## BiIrTe (Pca21)
DFT-r2SCAN results
remark: without LO-TO splitting
maximum zone-center phonon frequency (no LO-TO splitting): 188 1/cm

## Sn2GeSe3 (P3m1), +0.8% biaxial strain in the (11-20) plane
MACE-MPA-0 (machine-learned potential) results
remark: without LO-TO splitting
maximum zone-center phonon frequency (no LO-TO splitting): 169 1/cm